Task: estimate the SOGGA result for the (11-20) surface of YZnAsO [R-3m] (5.9 Å film).
Answer: valence band maximum below the vacuum level 4.21 eV

Task: estimate the GGA-PBEsol result for the CsHgFCl2 (0 1 0) surface [P2_1/m, monoclinic] (4.5 Å film) (remark: doubtful: the cells may differ in a second way, such as a distortion that only some of them made, so their differences needn't come from the stated change).
Answer: valence band maximum below the vacuum level 6.44 eV

Q: What does TASK give for the HfGeO4 (1 0 0) surface [P4/nbm, tetragonal] (10.2 Å film)?
A: The valence band maximum below the vacuum level is 7.79 eV.

Task: estimate the GGA-PBEsol result for the CsIF6 (11-20) surface [R-3, rhombohedral] (8.1 Å film).
Answer: valence band maximum below the vacuum level 7.63 eV